Simulation summary

Q: What does r²SCAN+DMFT at 600 K with a fixed double counting, paramagnetic give for gadolinium titanate pyrochlore?
A: The instantaneous local moment from dynamical mean-field theory is 1.168 μ_B and the local magnetic moment at long times in dynamical mean-field theory is 0.00 μ_B.

Task: estimate the PBEsol+DMFT at 600 K, paramagnetic result for NiCrO4 (nickel(II) chromate) (Cmcm, No. 63).
Answer: instantaneous local moment from dynamical mean-field theory 1.851 μ_B, local magnetic moment at long times in dynamical mean-field theory 1.77 μ_B and paramagnetic DMFT band gap 1.8 eV